Task: estimate the r2SCAN with HSE06 band edges result for a Pt interstitial defect in tetragonal BaO3Ti (space group P4mm, #99) (remark: the perfect host is probably unstable at 0 K; a lower state may be missing; spin-orbit coupling matters here, and is left out; less sure for a partly filled d or f shell; a charge may not be stable; the host's gap is unsure).
Answer: transition level above valence band (+4/+3) 0.42 eV, transition level below conduction band (+4/+3) 2.89 eV, transition level above valence band (+3/+2) 0.64 eV and transition level below conduction band (+3/+2) 2.67 eV

Q: What does r2SCAN+rVV10 give for the reaction Ge-Se + HCl → Ge-Cl + H-Se of one molecule with one Ge-Se bond in GeSe in the amorphous state (product structure from scission of a representative 2.4 Å bond in a 98° Ge–Se–Ge bridge, target Ge originally bound to 4 Se, departing Se to 2 Ge) (remark: a learned potential made the glass)?
A: The distance from the attacked Ge to the leaving Se is 3.36 Å, the distance from the attacked Ge to the molecule's Cl is 2.25 Å, the distance from the molecule's Cl to the transferred H is 2.80 Å and the distance from the leaving Se to the transferred H is 1.48 Å.